DFT results

When LiSnF3 (P63mc) is calculated with HSE06+D3, the ΔH$_{f}$ is -2.60 eV atom⁻¹.
We ran r2SCAN+U on monoclinic Sc$_{2}$GdCeO$_{6}$ (P2$_{1}$/m) and found that its ΔH$_{f}$ is -3.89 eV atom⁻¹.
We ran r²SCAN on CsCrCl3 (Pm-3m) and found that its ΔH$_{f}$ is -1.81 eV atom⁻¹.
We ran r²SCAN on MnRh2 (Pnma) and found that its ΔH$_{f}$ is -0.23 eV atom⁻¹.
When orthorhombic NbI$_{2}$Cl$_{2}$ (Immm) is calculated with r2SCAN+rVV10, the ΔH$_{f}$ is -1.12 eV atom⁻¹.
We ran r2SCAN+rVV10 on monoclinic Bi$_{3}$AgTe$_{4}$Br$_{2}$ (C2/m) and found that its ΔH$_{f}$ is -0.35 eV atom⁻¹.
We ran GGA-PBE on rhombohedral NiSe (R3m) and found that its ΔH$_{f}$ is -0.28 eV atom⁻¹. Experiment gives NiSe (phase not stated) a formation enthalpy of -0.306 eV/atom (298 K).
When Ba2CrNpO6 (P4/mmm) is calculated with r²SCAN, the ΔH$_{f}$ is -3.05 eV atom⁻¹.
When Li2CuN (Pnma) is calculated with r2SCAN+rVV10, the ΔH$_{f}$ is -0.36 eV atom⁻¹.
We ran r²SCAN on triclinic Li$_{3}$Na$_{2}$Si$_{2}$H$_{13}$ (P-1) and found that its ΔH$_{f}$ is -0.14 eV atom⁻¹.
When rhombohedral AlGaGe$_{2}$Te$_{2}$ (R3m) is calculated with r²SCAN, the ΔH$_{f}$ is -0.33 eV atom⁻¹.
We ran r²SCAN on orthorhombic InKF$_{4}$ (Cmcm) and found that its ΔH$_{f}$ is -2.92 eV atom⁻¹.
We ran r²SCAN on cubic IrFe$_{2}$Ti (F-43m) and found that its ΔH$_{f}$ is -0.43 eV atom⁻¹.
When orthorhombic NiSmO$_{3}$ (Pnma) is calculated with r2SCAN+U, the ΔH$_{f}$ is -2.48 eV atom⁻¹.
When tetragonal Ba$_{2}$AgTeO$_{6}$ (I4/m) is calculated with GGA-PBE, the ΔH$_{f}$ is -1.65 eV atom⁻¹.
We ran r²SCAN on KSi2BS6 (P1) and found that its ΔH$_{f}$ is -0.87 eV atom⁻¹.
We ran HSE on orthorhombic MgBaGe (Pnma) and found that its ΔH$_{f}$ is -0.56 eV atom⁻¹.
When cubic Ru$_{4}$ULa$_{3}$ (I-43m) is calculated with GGA-PBE, the ΔH$_{f}$ is -0.04 eV atom⁻¹.
We ran r2SCAN+D4 on triclinic TeClF$_{5}$ (P-1) and found that its ΔH$_{f}$ is -1.93 eV atom⁻¹.
We ran GGA-PBE on rhombohedral V$_{2}$MnN$_{3}$ (R-3m) and found that its ΔH$_{f}$ is -0.81 eV atom⁻¹.
When Co3O5Cl (P31m) is calculated with r2SCAN+rVV10, the ΔH$_{f}$ is -1.02 eV atom⁻¹.
When orthorhombic MnNaSeS (Pmmn) is calculated with r²SCAN, the ΔH$_{f}$ is -1.08 eV atom⁻¹.
We ran r²SCAN on Ca3ScAs3 (R3c) and found that its ΔH$_{f}$ is -1.44 eV atom⁻¹.
When trigonal TiMgS$_{2}$Cl$_{2}$ (P-3m1) is calculated with r2SCAN+rVV10, the ΔH$_{f}$ is -1.85 eV atom⁻¹.